Calculated properties

Task: estimate the CHGNet 0.3.0 (machine-learned potential) result for ZnHg3S4 (P-43m).
Answer: mean atomic volume 25 Å3/atom

Task: estimate the rev-vdW-DF2 result for Ga2TeSe (P3m1).
Answer: Voigt–Reuss–Hill shear modulus 17.16 GPa, polycrystalline Young's modulus (Hill) 42.46 GPa, elastic stiffness coefficient c11 77.34 GPa, elastic stiffness coefficient c12 20.83 GPa and elastic stiffness coefficient c13 10.86 GPa

Q: What does r2SCAN meta-GGA give for Pb2V3O8 (C2/m)?
A: The density is 6.621 g/cc, the mean nearest-neighbour distance is 1.940 Å, the unit cell dimension a is 12.28 Å, the unit-cell edge length b is 6.097 Å, the lattice parameter c is 4.965 Å and the conventional-cell β is 110.3 degrees.

Task: estimate the PET-OMAD-S (machine-learned potential) result for Be2Zn3S4Te (R3m).
Answer: mean atomic volume 19 Å3/atom